Computed values

formula & symmetry & system & theory & l = 1 component of the spin population in the atom's PAW sphere [electrons] \\
\hline
α-quartz silicon dioxide & - & substitutional iron on the silicon site, charge -2, spin 2, about C2 symmetry, nucleus: O with 1 Si at 1.56 Å and 1 Fe at 1.95 Å, 1.95 Å from the atom with the most spin, mean of 2 alike & HSE06 hybrid DFT & 0.032 \\
monoclinic HfO2 & P21/c & vacancy of O, charge +1, spin 1/2, on the O site with 3 Hf at a mean 2.08 Å, about C1 symmetry, nucleus: O with 4 Hf at 2.11 to 2.29 Å, 6.03 Å from the atom with the most spin & HSE06 hybrid DFT & 0.007 \\